Formula	Case	Functional	Remark	Result
Hf-substituted anatase TiO₂ (4 Hf on Ti sites per 8 formula units)	one quasi-random cell, stress-free, space group P21, the ideal anatase cell's axes a ≤ b	DFT (LDA)	not checked against measurements; includes local shifts around the defects	mean polar displacement of Ti along a 0.012 Å; mean polar displacement of Ti along b 0.012 Å; mean polar displacement of Ti along c 0.000 Å
Cu₂O(100) surface bearing 5.6 bridging OH groups per nm², representing the native oxide of copper	reaction O-H* + MoCp2H2 → O-MoH2(C5H5)* + CpH (with that O pulled off the surface; MoCp2H2 = bis(cyclopentadienyl)dihydridomolybdenum), 1.43 nm² cell	HSE06-D3(BJ)//r2SCAN+rVV10	r2SCAN+rVV10 missed its lab check on barriers; its electronic state is in doubt	activation barrier (from the adsorbed state) 2.20 eV; transition-state energy (relative to the separated reactants) 1.01 eV
AlN(10-10), with one F on each top Al and one H on each top N	etch step *AlF + *NH + HF(g) + H2O(g) → *AlF-F + *NH-H + H2O(g) (HF splitting its H-F bond over AlF and NH, with H2O as the proton's relay), 0.93 nm² cell	RPBE//r2SCAN+rVV10	not checked against measurements	co-adsorption energy of both molecules before reaction (negative if bound) -0.52 eV; reaction energy (from the separated reactants to the separated products) 1.51 eV; reaction energy (from the separated reactants to the adsorbed products, before desorption) 1.43 eV; desorption energy of the gaseous product 0.08 eV
freestanding (011)-oriented antipolar Pbca Hf₀.₅Zr₀.₅O₂ thin film with a thickness of 8 cation layers	indexed on a 10.0 × 5.2 × 5.1 Å cell, Hf and Zr in alternate planes, bare	one-shot HSE06 on r2SCAN+rVV10 orbitals and geometries	not checked against measurements; the k-mesh can miss a band edge	electron affinity (from the bulk band edge, face with the higher vacuum level) 2.01 eV; electron affinity (from the bulk band edge, face with the lower vacuum level) 1.95 eV
clean Ru(0001)	reaction MoCp2H2 → MoH(C5H5)2* + H* (MoCp2H2 = bis(cyclopentadienyl)dihydridomolybdenum), 1.01 nm² cell	RPBE//r2SCAN+rVV10	r2SCAN+rVV10 missed its lab check on barriers; a higher saddle may lie on the way; a lower path may exist; a structure isn't fully relaxed	transition-state energy (relative to the separated reactants) -0.01 eV
bare C54-TiSi2(001)	reaction MoO2Cl2 → MoO2Cl* + Cl* at a full inhibitor layer of butanethiol (bound by BuSH → C4H9S* + H*; 5.1 per nm²), less one molecule per cell,, 1.57 nm² cell, gas at 10 Pa	transition-state theory on r2SCAN+rVV10	not checked against measurements; from a constrained structure, not a true saddle; other bonds change too; the product can fall back, so it assumes a further step that takes 1 s; the slab has a lower form; with estimated vibrations	log10 of the net rate per site in s⁻¹, ignoring competing reactions (250 °C) 2.9; log10 of the net rate per site in s⁻¹, ignoring competing reactions (400 °C) 2.3; log10 of the net rate per site in s⁻¹, ignoring competing reactions (550 °C) 0.6
the reaction SiIOC(CH3)(CHC(CH3)(O))* → SiOC(CH3)(CHC(CH3)(O))* + I* on Si-terminated CoSi2(111)	-	RPBE//rev-vdW-DF2	-	activation barrier from the adsorbed reactant 0.65 eV
gas-phase reaction [InMe2(OAc)]2 → 2 InMe2(OAc)	-	ωB97M-V//PBE0-D3(BJ)	not checked against measurements	dissociation enthalpy at 298 K 90.9 kJ/mol; Gibbs energy of reaction at 298 K and 1 bar 29 kJ/mol; Gibbs energy of reaction at 500 K and 1 bar -15 kJ/mol; Gibbs energy of reaction at 700 K and 1 bar -58 kJ/mol